Cs2BeO2 (010) surface (space group No. 12), 11.7 Å thin film
functional: LAK
EA: 0.84 eV

MoRu2 (110) surface (space group No. 12), 5.2 Å thin film
functional: PBEsol
work function φ: 4.37 eV

LaZrTaN3 (space group No. 11), substitutional phosphorus on the nitrogen site (PN) (4-fold site), site fraction 1/12
functional: r2SCAN
ΔE_sub: 2.43 eV

Hf3Ge2 (space group No. 127), substitutional magnesium on the germanium site (MgGe), site fraction 1/12
functional: HSE06
ΔE_sub: 3.01 eV

LaRhAl2 (110) surface (space group No. 63), 11.8 Å thin film
functional: r2SCAN
average DOS within approximately ±0.2 eV of the Fermi level: 0.697 states/eV per atom

AuSnSbTe3 (space group P21/m), (010) surface, 4.3 Å film
functional: r2SCAN
remark: doubtful: it includes the strain energy of another functional's geometry
γ_surf: 0.14 J m⁻²

LuScZrO5 (space group No. 36), neutral lutetium vacancy (VLu), 32-atom host supercell
functional: SCAN0
remark: doubtful
calculated widest band gap in the vicinity of the Fermi level: 3.169 eV

Sn2Cd2S2TeSe (space group No. 25)
functional: MACE-MPA-0 (machine-learned potential)
atomic volume: 25.9 Å³ per atom

Sn3WSe8 (space group No. 164)
functional: LDA+SOC
remark: doubtful: it includes the strain energy of another functional's geometry
mixing energy relative to SnSe2 and WSe2 in the P-3m1 structure: 42.82 meV atom⁻¹

MnP-type palladium monogermanide (110) surface (space group No. 62), 9.1 Å thin film
functional: HSE06
calculated bandgap: 0.00 eV

CrRuIrGa (110) surface (space group No. 216), 8.4 Å thin film
functional: BEEF-vdW
remark: not the ground state
average DOS within approximately ±0.2 eV of the Fermi level: 0.864 states/eV per atom
near-EF spin polarization: 45.92 %
highest spin magnetic moment among all atomic sites: 2.352 μ_B

Ga3Al2N3P2 (11-20) surface (space group No. 160), 5.1 Å thin film
functional: PBEsol
E_vac − E_VBM: 5.15 eV

AcCuTeO6 (11-20) surface (space group No. 149), 7.8 Å thin film
functional: MACE-MPA-0 (machine-learned potential)
γ_surf: 0.84 J m⁻²

LiBi (110) surface (space group No. 123), 21.3 Å thin film
functional: r2SCAN+SOC
average DOS within approximately ±0.2 eV of the Fermi level: 0.253 states/eV per atom

Rb2CaCl2I2 (100) surface (space group No. 139), 5.3 Å thin film
functional: optB88-vdW
calculated bandgap: 4.34 eV

ordered CdS0.75Se0.25 (space group No. 160)
functional: r2SCAN
a-axis lattice constant: 4.199 Å
cell length c: 82.38 Å

ScIrCoGa (space group No. 216)
functional: PBEsol
elastic modulus C44: 101.5 GPa
Hill-averaged Poisson ratio: 0.299
polycrystalline longitudinal sound velocity: 5.280 km s⁻¹
isotropic aggregate VS: 2.825 km s⁻¹
θD from the mean sound velocity: 390.7 K

Cu2SnSSe2 (110) surface (space group No. 36), 17.6 Å thin film
functional: r2SCAN
calculated lowest direct bandgap: 0.314 eV

TaWV2Se8 (space group Imm2), Sc substituting for V, 1 in 4
functional: r2SCAN+D3(BJ)
a-axis lattice constant: 3.408 Å
b lattice parameter: 24.94 Å
cell length c: 5.908 Å
mean dopant-site bond length (CN = 6): 2.616 Å
change in average atomic volume: 1.044 %

BaAg2HfSe4 (001) surface (space group No. 23), 12.7 Å thin film
functional: r2SCAN
EA: 3.66 eV

Y2ScInN4 (space group No. 25), neutral scandium-on-yttrium antisite (ScY) (site 1 of 2), 32-atom host supercell
functional: r2SCAN
mean radial displacement of the defect's first coordination shell (positive outward): -0.072 Å
maximum host-atom displacement Δr_max: 0.085 Å

WMo2Al8 (100) surface (space group No. 12), 13.5 Å thin film
functional: BLYP
remark: doubtful: it includes the strain energy of another functional's geometry
γ_surf: 1.73 J m⁻²

Zr2Se (space group P63/mmc), (11-20) surface, 3.5 Å film
functional: HSE06
E_vac − E_VBM: 4.35 eV

Mg4AlGa3Te4Se6 (space group Cm)
functional: rev-vdW-DF2
mean interatomic distance between gallium and its 4 nearest neighbouring atoms: 2.553 Å
mean interatomic distance between aluminum and its 4 nearest neighbouring atoms: 2.525 Å